## Pt2B (P63/mmc), Sc substituting for Pt, 1 in 16
r2SCAN results
substitution energy: -2.57 eV

## orthorhombic InAlP2 (Aem2), cadmium-for-indium substitution (site 1 of 2), sublattice concentration 1/8
PET-MAD-S 1.6 (machine-learned potential) results
substitution energy: 0.72 eV

## L12 TiAl3 (Pm-3m), V substituting for Ti, 1 in 8
optPBE-vdW results
substitution energy: 0.98 eV

## trigonal InAlPSb (P3m1), bismuth-for-antimony substitution (next to 1 Al and 3 In), sublattice concentration 1/18
optB88-vdW results
remark: doubtful: it includes the strain energy of another functional's geometry
substitution energy: 0.51 eV

## Sr8MgIn2 (Immm), Al substituting for In, 1 in 6
MACE-MPA-0 (machine-learned potential) results
substitution energy: 0.77 eV

## hexagonal Ta3V2N5 (P-6m2), carbon-for-nitrogen substitution (site 1 of 3), sublattice concentration 1/20
WC results
remark: doubtful: it includes the strain energy of another functional's geometry
substitution energy: 2.32 eV

## Ba2Pt5Au5 (Pmmm), Pd substituting for Au (6-fold site), 1 in 10
HSE06 results
remark: doubtful: it includes the strain energy of another functional's geometry
substitution energy: 0.13 eV

## monoclinic La2Sn5 (P2/m), potassium-for-lanthanum substitution (12-fold site), sublattice concentration 1/8
PET-OMAD-S (machine-learned potential) results
substitution energy: 1.96 eV

## triclinic HfAt4 (P-1), zirconium-for-hafnium substitution, sublattice concentration 1/6
r2SCAN+D3(BJ)-ATM results
remark: doubtful: it includes the strain energy of another functional's geometry
substitution energy: -0.26 eV

## tetragonal MgCo2P2 (I4/mmm), calcium-for-magnesium substitution, sublattice concentration 1/5
PBEsol results
substitution energy: -1.08 eV

## triclinic Sn2WMo2S10 (P1), bismuth-for-tin substitution, sublattice concentration 1/4
r2SCAN+rVV10 results
substitution energy: 0.67 eV

## tetragonal La8Sn5P (I-4), lead-for-tin substitution (site 1 of 2), sublattice concentration 1/10
PBEsol results
substitution energy: 0.36 eV

## cubic yttrium hexaboride (Pm-3m), bromine-for-boron substitution, sublattice concentration 1/24
SG4 results
remark: doubtful: it includes the strain energy of another functional's geometry
substitution energy: 5.73 eV

## Ca2SnO4 (Pbam), H substituting for O (5-fold site), 1 in 32
PBEsol results
substitution energy: 5.07 eV

## PtAgCu2 (P4/mmm), Ni substituting for Ag, 1 in 8
HSE06 results
substitution energy: 0.67 eV

## alpha-magnesium sesquicarbide, yttrium-for-magnesium substitution, sublattice concentration 1/16
MACE-MPA-0+D3(BJ) (machine-learned potential) results
substitution energy: -1.30 eV

## trigonal Au7In3 (P-3c1), palladium-for-gold substitution (next to 7 Au and 3 In), sublattice concentration 1/42
r2SCAN results
remark: doubtful
substitution energy: -0.62 eV

## monoclinic zinc diarsenide, lead-for-zinc substitution (site 2 of 2), sublattice concentration 1/8
HSE06 results
remark: doubtful: it includes the strain energy of another functional's geometry
substitution energy: 1.75 eV

## full-Heusler FeCo2Ge, copper-for-iron substitution, sublattice concentration 1/8
LDA results
remark: doubtful: it includes the strain energy of another functional's geometry
substitution energy: -0.48 eV

## TiIr2RhAl4 (R-3m), Ga substituting for Al (8-fold site), 1 in 16
PBEsol results
remark: not the ground state; doubtful
substitution energy: 0.42 eV

## CdI2-type silicon disulfide (P-3m1), ruthenium-for-silicon substitution, sublattice concentration 1/9
r2SCAN+D3(BJ) results
substitution energy: 1.04 eV

## triclinic TiSnPt2Se8 (P-1), chlorine-for-selenium substitution (site 4 of 4), sublattice concentration 1/16
r2SCAN results
remark: doubtful: it includes the strain energy of another functional's geometry
substitution energy: -1.11 eV

## triclinic Ge11Si5 (P1), arsenic-for-germanium substitution (site 1 of 11), sublattice concentration 1/44
HSE06 results
remark: doubtful
substitution energy: 0.80 eV

## 2H-TaS2 (P63/mmc), Ge substituting for S, 1 in 16
r2SCAN+rVV10 results
substitution energy: 3.08 eV

## MgAl2Se4 (I-42m), Br substituting for Se, 1 in 20
MS1 results
remark: doubtful: it includes the strain energy of another functional's geometry
substitution energy: 1.92 eV

## rhombohedral potassium niobate (R3m), hydrogen-for-oxygen substitution, sublattice concentration 1/21
MACE-MPA-0 (machine-learned potential) results
substitution energy: 3.73 eV

## orthorhombic InAu2Bi (Pmmn), cadmium-for-indium substitution, sublattice concentration 1/8
r2SCAN+SOC results
remark: doubtful: it includes the strain energy of another functional's geometry
substitution energy: 0.24 eV

## C15 TaCr2, zirconium-for-chromium substitution, sublattice concentration 1/16
TM results
remark: doubtful: it includes the strain energy of another functional's geometry
substitution energy: 1.62 eV

## tetragonal titanium disulfide (I41/amd), scandium-for-titanium substitution, sublattice concentration 1/8
r2SCAN results
substitution energy: -0.27 eV

## Si4CGe3 (P3m1), Sn substituting for C, 1 in 4
optPBE-vdW results
remark: doubtful: it includes the strain energy of another functional's geometry
substitution energy: -2.63 eV

## MgLaSn (P63/mmc), Ag substituting for Mg, 1 in 12
SevenNet-0 (machine-learned potential) results
substitution energy: -0.30 eV

## monoclinic Ag2In2SSe3 (C2), antimony-for-sulfur substitution, sublattice concentration 1/4
r2SCAN results
substitution energy: 1.85 eV